Calculated properties

## hexagonal lithium potassium sulphate (KLiSO4) [P63, no. 173], point defect Cl_O (2-fold site), 1 in 24
r2SCAN results
total spin moment per cell: 1 μB
maximum site-projected spin moment: 0.172 μB

## cubic nickel sulfarsenide (NiAsS) [P213, no. 198], point defect Ni_As⁰, 24-atom cell
M06-SX results
total spin moment per cell: 5.015 μB
maximum site-projected spin moment: 0.985 μB

## monoclinic CuSnBiSe3 [P21/m, no. 11], point defect Cu_Sn⁰, 24-atom cell
PBEsol results
remark: doubtful
total spin moment per cell: 0.160 μB
maximum site-projected spin moment: 0.034 μB

## orthorhombic Y3GaS6 [Cmc21, no. 36], point defect Sn_Ga, 1 in 4
PBEsol results
total spin moment per cell: 1 μB
maximum site-projected spin moment: 0.191 μB

## Rh3CoAl4 [P4/mmm], Pb substituting for Al (8-fold site), 1 in 16
PBEsol results
remark: doubtful
total spin moment per cell: 1.481 μB

## In8Te2Se3S3, point defect Se_In⁰ (site 7 of 8) in a sheet, 32-atom cell
HSE06 results
total spin moment per cell: 1 μB
maximum site-projected spin moment: 0.339 μB

## rhombohedral MgZn6O7 [R3m, no. 160], point defect V_Zn⁰ (site 3 of 6), 42-atom cell
r2SCAN results
remark: doubtful: the moment doesn't fit the electron count, so bands are partly filled on this k-mesh
total spin moment per cell: 1.85 μB
maximum site-projected spin moment: 0.379 μB

## orthorhombic Li2BF5 [Fddd, no. 70], point defect Si_B, 1 in 4
r2SCAN results
total spin moment per cell: 1 μB
maximum site-projected spin moment: 0.293 μB

## trigonal Ga5AlN5As [P3m1, no. 156], point defect V_As⁰, 48-atom cell
PBEsol results
remark: doubtful
total spin moment per cell: 0.136 μB
maximum site-projected spin moment: 0.007 μB

## tetragonal WPdNi6 [P4/mmm, no. 123], point defect V_Ni⁰ (next to 8 Ni and 4 Pd), 32-atom cell
r2SCAN results
remark: doubtful
total spin moment per cell: 2.371 μB

## monoclinic BaLaF5 [C2/c, no. 15], point defect Y_Ba, 1 in 6
PBEsol results
total spin moment per cell: 1 μB
maximum site-projected spin moment: 0.098 μB

## trirutile-type nickel tantalate, point defect Ga_Ni, 1 in 4
PBEsol+SOC results
total spin moment per cell: 4.995 μB
maximum site-projected spin moment: 1.374 μB
largest absolute orbital contribution to an atom's magnetic moment: 0.127 μB

## monoclinic GaB2P3 [Cm, no. 8], point defect V_P⁰ (site 1 of 6), 24-atom cell
HSE06 results
total spin moment per cell: 1 μB
maximum site-projected spin moment: 0.308 μB

## cubic cerium(IV) oxide, point defect Ge_O, 1 in 32
PBEsol results
total spin moment per cell: 4 μB
maximum site-projected spin moment: 0.281 μB

## johachidolite CaAlB3O7, point defect Cd_Al, 1 in 4
r2SCAN results
total spin moment per cell: 1 μB
maximum site-projected spin moment: 0.203 μB

## NaFeO2 [Pc], Cl substituting for O (site 2 of 2), 1 in 16
r²SCAN+rVV10 results
total spin moment per cell: 1 μB
maximum site-projected spin moment: 3.689 μB

## rhombohedral CsO3Br [R3m, no. 160], point defect S_Br, 1 in 9
LDA results
total spin moment per cell: 1 μB
maximum site-projected spin moment: 0.439 μB

## rhombohedral sodium azide, point defect O_i⁰, 32-atom cell
LDA results
total spin moment per cell: 2 μB
maximum site-projected spin moment: 1.002 μB

## Ca2Nb2O7 [Fd-3m], Si substituting for Nb, 1 in 8
r2SCAN results
total spin moment per cell: 1 μB
maximum site-projected spin moment: 0.208 μB

## In3Al5P8 [R3m], Ti substituting for Al (site 4 of 5), 1 in 20
r2SCAN results
total spin moment per cell: 1 μB
maximum site-projected spin moment: 0.775 μB

## rhombohedral CdAl4As4Se [R3m, no. 160], point defect Ge_As (site 1 of 4), 1 in 16
TASK results
remark: doubtful: the moment doesn't fit the electron count, so bands are partly filled on this k-mesh
total spin moment per cell: 0.789 μB
maximum site-projected spin moment: 0.227 μB

## stannite-type copper zinc silicon sulfide, point defect Ga_Zn, 1 in 4
r2SCAN results
remark: doubtful
total spin moment per cell: 0.111 μB
maximum site-projected spin moment: 0.029 μB

## Mo2S2SeTe, point defect Br_Se in a sheet, 1 in 6
LDA results
remark: doubtful: the moment doesn't fit the electron count, so bands are partly filled on this k-mesh
total spin moment per cell: 0.788 μB
maximum site-projected spin moment: 0.293 μB

## trigonal Cs2LiMnH6 [P-3m1, no. 164], point defect O_H, 16.7% O
r2SCAN results
total spin moment per cell: 3 μB
maximum site-projected spin moment: 2.796 μB

## monoclinic KScTi2O6 [C2/c, no. 15], point defect Cd_Sc, 1 in 4
PBEsol results
total spin moment per cell: 1 μB
maximum site-projected spin moment: 0.105 μB

## scheelite-type LuVO4 [I41/a], Ta substituting for Lu, 1 in 4
r2SCAN results
total spin moment per cell: 2 μB
maximum site-projected spin moment: 0.916 μB

## tetragonal zirconium oxide (ZrO2) [P42/nmc, no. 137], point defect W_Zr, 1 in 8
PBEsol results
total spin moment per cell: 2 μB
maximum site-projected spin moment: 1.471 μB

## YLu2ScO6 [R3], P substituting for O (site 1 of 2), 1 in 24
r2SCAN results
total spin moment per cell: 1 μB
maximum site-projected spin moment: 0.448 μB

## tetragonal MoWO6 [P4mm, no. 99], point defect V_Mo⁰, 32-atom cell
PBEsol results
remark: doubtful: the moment doesn't fit the electron count, so bands are partly filled on this k-mesh
total spin moment per cell: 0.825 μB
maximum site-projected spin moment: 0.127 μB

## rhombohedral iron sesquioxide (Fe2O3) [R-3c, no. 167], point defect Br_O, 1 in 24
r²SCAN+rVV10 results
remark: doubtful: the cells may be in different spin or electronic states, so their differences needn't come from the stated change
total spin moment per cell: 79 μB

## monoclinic K2NaInBr4 [P2/m, no. 10], point defect V_K⁰ (site 2 of 2), 32-atom cell
r2SCAN results
total spin moment per cell: 1 μB
maximum site-projected spin moment: 0.095 μB

## trigonal In2BAs3 [P3m1, no. 156], point defect Cd_In (site 4 of 4), 1 in 16
AM05 results
remark: doubtful
total spin moment per cell: 0.000 μB
maximum site-projected spin moment: 0.000 μB